MgTiAu4 (space group P4/mmm), (110) surface, 9.6 Å film by PBEsol → E_vac − EF 4.51 eV
(101) Ta5Nb4Pd surface (space group P4/mmm), 12.8 Å slab by optPBE-vdW → E_vac − EF 3.80 eV